Computed values

bare RuAl(110), surface Ru atom (bonded to 6 Al and 4 Ru, and to C and Al of the adsorbate; 0.2 Å above the adsorbate-free surface's top heavy atom; one of 2 alike) beside intact adsorbed AlMe3, coverage 1.00 per nm² | r2SCAN ΔSCF on r2SCAN+rVV10 geometries (remark: its lab check passed, but had no case like this; its calibration, in a metal, may not carry over) | core-level Ru 3d5/2 binding energy (from the Fermi level, calibrated to one measured line): 278.91 eV
LuHCl [R-3m], r2SCAN structure | HSE06 + Boltzmann transport with a constant mean free path (remark: not checked against measurements; without dispersion, so weakly bound layers or chains may lie too far apart) | transverse orbital magnetoresistance Δρ/ρ (averaged over three axes, with field times mean free path at 100 T nm): 1.0 % | transverse orbital magnetoresistance Δρ/ρ (averaged over three axes, with field times mean free path at 1000 T nm): 68 % | longitudinal orbital magnetoresistance Δρ/ρ (averaged over three axes, with field times mean free path at 100 T nm): 0.13 % | longitudinal orbital magnetoresistance Δρ/ρ (averaged over three axes, with field times mean free path at 1000 T nm): 2.1 %
Ge (germanium), Hg at a substitutional site (HgGe), net spin 2 μB at charge 0 and 1 μB at charge -1 | DFT (r2SCAN) (remark: the spin is unsure; less sure for a partly filled level; depends on the cell's size; this method missed its lab check) | transition level above valence band (0/-1): 0.11 eV | transition level below conduction band (0/-1): 0.34 eV [measured: Ge (Fd-3m): defect level above the valence band 0.09 eV (for Hg, acceptor, lower level)]
bare ruthenium(0001), reaction Ru(EtCp)2 → C14H17Ru* + H* (by C-H scission; Ru(EtCp)2 = bis(ethylcyclopentadienyl)ruthenium) at a full inhibitor layer of methanesulfonic acid (bound by MeSO3H → CH3SO3* + ½ H2; 5.7 per nm²), less one molecule per cell,, 1.57 nm² cell | r2SCAN+rVV10 | reacting C-H distance at the transition state: 1.85 Å | reacting H-Ru distance at the transition state: 1.66 Å | reacting C-Ru distance at the transition state: 2.28 Å
cuprite (dicopper oxide), Ru incorporated on the Cu sublattice (RuCu) | hybrid DFT (HSE06) (remark: spin-orbit coupling matters here, and is left out; less sure for a partly filled d or f shell) | transition level above valence band (+1/0): 0.65 eV | transition level below conduction band (+1/0): 1.39 eV | transition level above valence band (0/-1): 1.69 eV | transition level below conduction band (0/-1): 0.34 eV
single H adatom on clean TiN(100) | transition-state theory on RPBE with r2SCAN+rVV10's prefactor (remark: the same calculation in r2SCAN+rVV10 missed its lab check on barriers; the program warned about an electronic state) | rate per path of hopping in the easiest direction (25 °C): 10000 s⁻¹ | rate per path of hopping in the easiest direction (100 °C): 650000 s⁻¹ | rate per path of hopping in the easiest direction (250 °C): 7.7e+07 s⁻¹ | rate per path of hopping in the easiest direction (400 °C): 1.1e+09 s⁻¹
splitting of CHOH* into CH* and OH* on the C54-TiSi2(111) surface with silicon as the outermost layer | rev-vdW-DF2 (remark: this method missed its lab check) | activation barrier from the adsorbed reactant: 0.38 eV
(10-11)-oriented WAl5 surface [P6_322], outer planes as cut: Al/W/Al/Al at depths of 0.0/0.3/0.6/1.0 Å | RPBE//rev-vdW-DF2 (remark: not checked against measurements) | surface energy (at mid-range chemical potentials): 1.87 J/m²
the Σ29 (730)[001] symmetric tilt grain boundary in bcc Mo | r2SCAN + Landauer transport (remark: this method missed its lab check) | specific resistance: 1.11 fΩ m² | mean electron reflection probability: 57.6 % | Landauer conductance per area: 0.5167 ×10¹⁵ S/m²
defect complex of Si_In and H near the interface of amorphous Al2O3 on amorphous In3GaZn2O8, 2.3 Å into the amorphous In3GaZn2O8 from interface 1 | hybrid DFT (HSE06) (remark: one site in one model; includes a wider rearrangement of the stack; not checked against measurements) | binding energy (positive if bound) relative to a free H atom (Fermi level at the VBM of amorphous In3GaZn2O8): 5.39 eV | binding energy (positive if bound) relative to a free H atom (Fermi level at mid-gap of amorphous In3GaZn2O8): 4.25 eV | binding energy (positive if bound) relative to a free H atom (Fermi level at the CBM of amorphous In3GaZn2O8): 3.12 eV
GaAs (gallium(III) arsenide), interstitial Si (Si_{i}), charge +2, no free-carrier scattering, 1e20 defects/cm³ | r2SCAN + T-matrix and Boltzmann transport (remark: this method missed its lab check on dopants that give free carriers; the defect's scattering is probably a little low) | reduction of the lattice thermal conductivity at 300 K: 35 % | added thermal resistivity at 300 K: 13 m K/kW
amorphous SiO2 with 4.1 OH/nm², tris(dimethylamino)silane adsorbed on a full inhibitor layer of (dimethylamino)trimethylsilane (bound by SiMe3(NMe2) + H* → SiC3H9* + C2H7N; 2.8 per nm²), less one molecule per cell,, 1.45 nm² cell, gas at 10 Pa | transition-state theory on HSE06-D3(BJ)//r2SCAN+rVV10 (remark: not checked against measurements; one patch of a glass that a learned potential made; the slab has a lower form; with estimated vibrations) | log10 of the equilibrium fractional coverage by the intact molecule, ignoring reactions (250 °C): -7.8
Ca-doped polar orthorhombic HfO2 (Pca2₁) with Ca on 6.25% of cation sites and charge-compensating vacancies on 3.12% of O sites, stress-free, one quasi-random Hf30Ca2O62 cell, single domain, axis 1 the long one and 3 along the polarization as counted from fluorite | r2SCAN+rVV10 (remark: not checked against measurements) | piezoelectric constant d33: -1.8 pm/V | piezoelectric constant d31: -1.4 pm/V | piezoelectric constant d32: -2.6 pm/V | piezoelectric constant d15: -2.2 pm/V | piezoelectric constant d24: 5.9 pm/V | piezoelectric constant d33,f of a clamped film (along c): -3.08 pm/V
splitting of a free CuCl2 molecule into neutral CuCl and Cl fragments | PBE0-D3(BJ)//ωB97X-D3(BJ) (remark: not checked against measurements; the double hybrid and the other functionals disagree) | bond dissociation energy at 0 K: 2.76 eV
β-trisilicon tetranitride, vanadium incorporated on the Si sublattice, net spin 0 μB at charge +1 and 1 μB at charge 0 | hybrid DFT (HSE06) (remark: such values missed their lab check) | emission width at 0 K (electron capture at charge +1): 0.63 eV
the gas-phase dissociative electron attachment e⁻ + MeCH=NH → HCNH⁻ + CH3, parent molecule: ethanimine | ωB97M-V//ωB97X-D3(BJ) (remark: not checked against measurements) | thermochemical threshold energy at 0 K: 3.42 eV